DFT results

compound & method & d(Al–H) at the transition state for the bond being cleaved [Å] & transition-state imaginary-mode wavenumber with immobile slab atoms, sign dropped [cm^-1] & net atomic Bader charges summed over the adsorbate in the transition state [e] & zero-point energy contribution to the forward activation barrier [eV] \\
\hline
AlHCl2* → AlCl2* + H* step on Al-terminated D0₂₃-ZrAl3(110) & rev-vdW-DF2 & 3.12 & 292 & -1.39 & -0.06 \\